With r2SCAN+rVV10, we obtain for Y4Bi3P (Cmmm) a D(E$_{F}$) of 0.13 per eV per atom. Calculations on Sc3MgGa12 (P4/mmm) with r2SCAN yield a D(E$_{F}$) of 0.43 per eV per atom. Calculations on the nickel iridium sulfide NiIr$_{2}$S$_{4}$ (Fd$\bar{3}$m, No. 227) with r2SCAN yield a D(E$_{F}$) of 0.44 per eV per atom. With r2SCAN, we obtain for CaMgPt intermetallic (Pnma, No. 62) a D(E$_{F}$) of 0.34 per eV per atom. Calculations on Zr$_{2}$PtIn intermetallic (P4/mmm, No. 123) with r2SCAN yield a D(E$_{F}$) of 0.69 per eV per atom. Calculations on CrIr$_{5}$ intermetallic (P$\bar{6}$2m, No. 189) with r2SCAN yield a D(E$_{F}$) of 0.85 per eV per atom. With r2SCAN, we obtain for C$_{3}$NS$_{3}$Sc$_{8}$ (R$\bar{3}$m, No. 166) a D(E$_{F}$) of 0.22 per eV per atom. Calculations on Ca$_{2}$AgAu intermetallic (Amm2, No. 38) with r2SCAN yield a D(E$_{F}$) of 0.63 per eV per atom. Calculations on MnPtAl (P63/mmc) with r2SCAN yield a D(E$_{F}$) of 0.31 per eV per atom. With r2SCAN, we obtain for the cerium cobalt silicide CeCoSi$_{2}$ (Cmcm, No. 63) a D(E$_{F}$) of 0.80 per eV per atom. Calculations on La2Pd4Si3P (P4mm) with r2SCAN yield a D(E$_{F}$) of 0.43 per eV per atom. Calculations on Cu$_{2}$Ga$_{2}$Al intermetallic (Pmmn, No. 59) with r2SCAN yield a D(E$_{F}$) of 0.20 per eV per atom. Calculations on the europium osmium boride Eu$_{2}$Os$_{3}$B$_{5}$ (C2, No. 5) with r2SCAN yield a D(E$_{F}$) of 0.57 per eV per atom. Calculations on Sr$_{3}$Pd$_{8}$Bi intermetallic (R3m, No. 160) with r2SCAN yield a D(E$_{F}$) of 0.61 per eV per atom. Calculations on TaVW6 (P4/mmm) with r2SCAN yield a D(E$_{F}$) of 0.37 per eV per atom. With r2SCAN+rVV10, we obtain for the yttrium cobalt telluride Y$_{6}$CoTe$_{2}$ (Amm2, No. 38) a D(E$_{F}$) of 0.78 per eV per atom. Calculations on NiPt4CuGa2 (P4/mmm) with r2SCAN yield a D(E$_{F}$) of 0.45 per eV per atom. Calculations on YSc5Au6 (Immm) with r2SCAN yield a D(E$_{F}$) of 0.63 per eV per atom. Calculations on B$_{2}$InNb$_{4}$S (P$\bar{6}$m2, No. 187) with r2SCAN yield a D(E$_{F}$) of 0.31 per eV per atom. With r2SCAN, we obtain for the dysprosium platinum germanide Dy$_{2}$Pt$_{9}$Ge$_{3}$ (C2/c, No. 15) a D(E$_{F}$) of 0.33 per eV per atom. Calculations on the copper silicide Cu$_{5}$Si (P4/mmm, No. 123) with r2SCAN yield a D(E$_{F}$) of 0.27 per eV per atom. Calculations on VFeIr$_{2}$ intermetallic (P4/mmm, No. 123) with r2SCAN yield a D(E$_{F}$) of 0.91 per eV per atom. With r2SCAN, we obtain for the potassium copper chromium selenide KCuCrSe$_{3}$ (P2$_{1}$/m, No. 11) a D(E$_{F}$) of 0.27 per eV per atom. With r2SCAN, we obtain for GaAl$_{11}$ intermetallic (P6/mmm, No. 191) a D(E$_{F}$) of 0.39 per eV per atom.